## Zn4SeS3 (space group P-43m), Si on S's site, an ordered alloy
HSE06 hybrid DFT results
nearest-neighbour Si–S distance, charge state +4: 2.27 angstrom
Si displacement from the ideal lattice site, charge state +4: 1.99 angstrom
nearest-neighbour Si–S distance, charge state +2: 2.25 angstrom
Si displacement from the ideal lattice site, charge state +2: 1.34 angstrom
nearest-neighbour Si–Zn distance, charge state 0: 2.43 angstrom
Si displacement from the ideal lattice site, charge state 0: 0.00 angstrom